[DFT-r2SCAN] ordered CaSe0.8S0.2 (Immm): volume = 25.5 Å³ per atom
[DFT-r2SCAN] CuSrSeF (P4/nmm): formation energy = -2.26 eV per atom
[r2SCAN+DMFT at 600 K, paramagnetic] GeV3O9 (Cc): largest instantaneous local moment along one axis by DMFT = 1.57 μB, paramagnet's largest lasting local moment along one axis by DMFT = 0.83 μB
[DFT-r2SCAN] SnAlNi6 (Fm-3m): net magnetic moment = 0.15 μB per atom
[r2SCAN+U] TiV2O4 (C2/m): shear modulus = 86 GPa, Young's modulus = 219 GPa
[r2SCANh] NbCu2TlS4 (Ama2): net magnetic moment = 0.00 μB per atom
[DFT-r2SCAN] ordered Ta0.5Nb0.5Tc (Fm-3m): bulk modulus = 262 GPa
[DFT-r2SCAN] LuFe4B (P6/mmm): net magnetic moment = 1.40 μB per atom [measured: saturation moment per atom 0.87 μB (CeCo4B type, 4.2 K)]